low-density a-SiO$_2$, reaction Si-O + HF → Si-F + H-O of one molecule with one Si-O bond, at one 1.61 Å bond picked as typical, with the attacked Si bonded to 4 O, and the leaving O to 2 Si at an angle of 146° to the bond, with the molecule beside it, before it reacts by r²SCAN+rVV10 (remark: the glass is a bond-switching model) → separation between the Si under attack and the departing O 1.60 Å, distance between the attacked Si and the F of the molecule 3.73 Å, distance between the attacking molecule's fluorine and the transferring hydrogen 0.94 Å, r(leaving O···transferred H) 3.14 Å
porous organosilicate glass (SiCOH) with two methyl groups to three Si (modelled as Si27C18O45H54), reaction Si-O + NH3 → Si-NH2 + H-O of one molecule with one Si-O bond, at one 1.62 Å bond picked as typical, with the attacked Si bonded to 3 O and 1 C, and the leaving O to 2 Si at an angle of 152° to the bond, in the product by r²SCAN+rVV10 (remark: the glass is a bond-switching model) → separation between the Si under attack and the departing O 3.40 Å, distance between the attacked Si and the N of the molecule 1.73 Å, distance between the attacking molecule's nitrogen and the transferring hydrogen 1.80 Å, r(leaving O···transferred H) 0.99 Å
amorphous Si$_{44}$O$_{66}$ (SiOₓ, x = 1.5), reaction Si-O + HF → Si-F + H-O of one molecule with one Si-O bond, at one 1.64 Å bond picked as typical, with the attacked Si bonded to 4 O, and the leaving O to 2 Si at an angle of 124° to the bond, with the molecule beside it, before it reacts by r²SCAN+rVV10 (remark: the glass is a bond-switching model) → separation between the Si under attack and the departing O 1.64 Å, distance between the attacked Si and the F of the molecule 4.54 Å, distance between the attacking molecule's fluorine and the transferring hydrogen 0.96 Å, r(leaving O···transferred H) 6.26 Å
organosilicate glass (SiCOH) with one methyl group to three Si (modelled as Si30C10O55H30), reaction Si-O + HCl → Si-Cl + H-O of one molecule with one Si-O bond, at one 1.63 Å bond picked for a low product, with the attacked Si bonded to 3 O and 1 C, and the leaving O to 2 Si at an angle of 151° to the bond, in the product by r²SCAN+rVV10 (remark: the glass is a bond-switching model) → separation between the Si under attack and the departing O 4.18 Å, distance between the attacked Si and the Cl of the molecule 2.07 Å, distance between the attacking molecule's chlorine and the transferring hydrogen 2.36 Å, r(leaving O···transferred H) 0.97 Å
non-crystalline La$_2$Si$_2$O$_7$, reaction Si-O + H2O → Si-OH + H-O of one molecule with one Si-O bond, at one 1.59 Å bond picked for a low transition state, with the attacked Si bonded to 4 O, and the leaving O to 1 Si and 2 La at angles of 105° and 141° to the bond, in the product by r²SCAN+rVV10 (remark: a learned potential made the glass; other bonds change too; the attacked bond doesn't fully break) → separation between the Si under attack and the departing O 1.72 Å, distance between the attacked Si and the O of the molecule 1.83 Å, distance between the attacking molecule's oxygen and the transferring hydrogen 3.36 Å, r(leaving O···transferred H) 0.97 Å
non-crystalline Si$_2$N$_2$O, reaction Si-O + HBr → Si-Br + H-O of one molecule with one Si-O bond, at one 1.6 Å bond picked as typical, with the attacked Si bonded to 3 O and 1 N, and the leaving O to 2 Si at an angle of 145° to the bond, in the product by r²SCAN+rVV10 (remark: a learned potential made the glass; other bonds change too; the attacked bond doesn't fully break) → separation between the Si under attack and the departing O 1.94 Å, distance between the attacked Si and the Br of the molecule 2.30 Å, distance between the attacking molecule's bromine and the transferring hydrogen 3.52 Å, r(leaving O···transferred H) 0.99 Å
OH-containing amorphous SiO$_2$ (OH/Si molar ratio 1/6, cell composition Si$_{36}$O$_{75}$H$_6$), reaction Si-OH + HCl → Si-Cl + H2O of one molecule with one Si-OH bond, at one 1.62 Å bond picked for a low product, with the attacked Si bonded to 4 O, and the leaving O to 1 H and 1 Si at an angle of 124° to the bond, with the molecule beside it, before it reacts by r²SCAN+rVV10 (remark: the glass is a bond-switching model) → separation between the Si under attack and the departing O 1.61 Å, distance between the attacked Si and the Cl of the molecule 4.19 Å, distance between the attacking molecule's chlorine and the transferring hydrogen 1.31 Å, r(leaving O···transferred H) 3.15 Å
non-crystalline Si$_4$O$_5$N$_2$, reaction Si-O + NH3 → Si-NH2 + H-O of one molecule with one Si-O bond, at one 1.62 Å bond picked as typical, with the attacked Si bonded to 3 O and 1 N, and the leaving O to 2 Si at an angle of 124° to the bond, in the product by r²SCAN+rVV10 (remark: a learned potential made the glass; other bonds change too; the attacked bond doesn't fully break) → separation between the Si under attack and the departing O 1.93 Å, distance between the attacked Si and the N of the molecule 1.81 Å, distance between the attacking molecule's nitrogen and the transferring hydrogen 3.14 Å, r(leaving O···transferred H) 0.97 Å
phosphosilicate glass with one P to eight Si (modelled as Si32P4O74), reaction Si-O + H2 → Si-H + H-O of one molecule with one Si-O bond, at one 1.62 Å bond picked as typical, with the attacked Si bonded to 4 O, and the leaving O to 2 Si at an angle of 148° to the bond, in the product by r²SCAN+rVV10 (remark: the glass is a bond-switching model) → separation between the Si under attack and the departing O 2.79 Å, internuclear distance r between the target silicon and the molecule's hydrogen atom that attacks it 1.45 Å, distance d(H–H) between the molecule's attacking atom and the atom being transferred 2.95 Å, r(leaving O···transferred H) 0.97 Å
bridged organosilica glass (SiCOH) with 25% CH$_2$ and 75% O bridges (simulated as Si$_{32}$C$_{16}$O$_{48}$H$_{32}$), reaction Si-O + HCl → Si-Cl + H-O of one molecule with one Si-O bond, at one 1.62 Å bond picked as typical, with the attacked Si bonded to 3 O and 1 C, and the leaving O to 2 Si at an angle of 142° to the bond, with the molecule beside it, before it reacts by r²SCAN+rVV10 (remark: the glass is a bond-switching model) → separation between the Si under attack and the departing O 1.62 Å, distance between the attacked Si and the Cl of the molecule 4.47 Å, distance between the attacking molecule's chlorine and the transferring hydrogen 1.32 Å, r(leaving O···transferred H) 5.69 Å
organosilicate glass (SiCOH) with one methyl group to each Si (modelled as Si22C22O33H66), reaction Si-O + HF → Si-F + H-O of one molecule with one Si-O bond, at one 1.63 Å bond picked as typical, with the attacked Si bonded to 3 O and 1 C, and the leaving O to 2 Si at an angle of 133° to the bond, with the molecule beside it, before it reacts by r²SCAN+rVV10 (remark: the glass is a bond-switching model) → separation between the Si under attack and the departing O 1.65 Å, distance between the attacked Si and the F of the molecule 3.37 Å, distance between the attacking molecule's fluorine and the transferring hydrogen 0.95 Å, r(leaving O···transferred H) 1.69 Å
non-crystalline Hf$_2$Si$_2$O$_5$N$_2$, reaction Si-O + HF → Si-F + H-O of one molecule with one Si-O bond, at one 1.68 Å bond picked as typical, with the attacked Si bonded to 2 O and 2 N, and the leaving O to 1 Si and 2 Hf at angles of 92° and 127° to the bond, with the molecule beside it, before it reacts by r²SCAN+rVV10 (remark: a learned potential made the glass) → separation between the Si under attack and the departing O 1.69 Å, distance between the attacked Si and the F of the molecule 3.03 Å, distance between the attacking molecule's fluorine and the transferring hydrogen 1.03 Å, r(leaving O···transferred H) 3.27 Å